Computed values

TM run on hexagonal CaNi3Si2 (P6/mmm) finished: density of electronic states g(E) within roughly 0.4 eV on either side of the Fermi level = 0.555 states/eV per atom
DFT-LDA run on tetragonal ScPd2Ag (P4/mmm), neutral antisite palladium on the silver sublattice, 32-atom cell, from the pure elements (remark: doubtful: it includes the strain energy of another functional's geometry) finished: E_f = -1.13 eV
DFT (PBEsol) run on rhombohedral Pd8AuSn6 (R-3) finished: density of electronic states g(E) within roughly 0.4 eV on either side of the Fermi level = 0.392 states/eV per atom
MS-B86bl run on Y5Sn3 (I4/mcm), (101) surface, 13.5 Å film (remark: doubtful: it includes the strain energy of another functional's geometry) finished: surface energy = 0.95 J/m²
HSE06 hybrid DFT run on Ta2TiC3 (P-3m1), neutral Ti vacancy, 48-atom cell finished: density of electronic states g(E) within roughly 0.4 eV on either side of the Fermi level = 0.213 states/eV per atom
HSE06 hybrid DFT run on hexagonal YH2Cl (P6/mmm), (11-20) surface plane, 7.6 Å film finished: calculated minimum vertical band gap = 2.937 eV
r2SCAN meta-GGA run on monoclinic MgCd4Zn3S8 (Pm), mercury substitutional on cadmium (site 3 of 4), 1 in 8 finished: calculated largest energy gap near the Fermi level = 1.662 eV, calculated highest occupied to lowest unoccupied eigenvalue gap = 1.662 eV
DFT (PBEsol) run on tetragonal LiZnPO4 (I-4) finished: lowest zone-center optical phonon frequency (negative if imaginary) = 167.8 cm-1, average high-frequency dielectric constant = 2.734, n_avg (long-wavelength limit, mean over directions) = 1.654, optical anisotropy Δn (n_e − n_o) = 0.021